## hydroxylated monoclinic ZrO2(001) surface (7.5 bridging OH/nm²), surface Zr atom (bonded to 6 O, and to Cl of the adsorbate; 1.1 Å below the adsorbate-free surface's top heavy atom) beside reacted SiMe3Cl (split into C3H9Si (on O) and Cl (on Zr)), adsorbed at a surface density of 0.93 × 10¹⁴ per cm²
HSE06 ΔSCF on r2SCAN+rVV10 geometries results
remark: its lab check passed, but had no case like this; other products may be lower; less sure for a transition metal in a compound
binding energy offset of the zirconium 3d5/2 photoemission peak from the substrate's own peak: -0.13 eV